cubic In2O3, nearest-neighbor Ti_In–O_i pair, charge +2, spin 1/2, on the In site with 6 O at a mean 2.19 Å, about C1 symmetry, nucleus: In with 6 O at 2.09 to 2.27 Å, 2.27 Å from the atom with the most spin by DD-PBE0 on HSE06 geometries → indium-115 quadrupole coupling constant eQV_zz/h 252 MHz, atomic spin population (Voronoi partitioning) -0.002 electrons